fergusonite NbPrO4 by r2SCAN meta-GGA => field gradient Vzz (Nb) -10.1 ×10²¹ V/m², field gradient's asymmetry (Nb) 0.40, quadrupole coupling size (Nb) 78.2 MHz, highest NQR line (Nb) 12.9 MHz
Al2Nb3N (space group P4_132, cubic) by r2SCAN meta-GGA => field gradient Vzz (Nb) 9.56 ×10²¹ V/m², field gradient's asymmetry (Nb) 0.32, quadrupole coupling size (Nb) 74.0 MHz, highest NQR line (Nb) 12.2 MHz, field gradient Vzz (Al) -1.07 ×10²¹ V/m², field gradient's asymmetry (Al) 0.00
Ag2Ca3Ge2 (space group Pbcm, orthorhombic) by r2SCAN meta-GGA => field gradient Vzz (Ag) 19.4 ×10²¹ V/m², field gradient's asymmetry (Ag) 0.26
Zn5Ni4La2 (space group Fmmm, orthorhombic) by r2SCAN meta-GGA => field gradient Vzz (La) 10.8 ×10²¹ V/m², field gradient's asymmetry (La) 0.43, quadrupole coupling size (La) 54.0 MHz, highest NQR line (La) 11.3 MHz, field gradient Vzz (Ni) -1.46 ×10²¹ V/m², field gradient's asymmetry (Ni) 0.48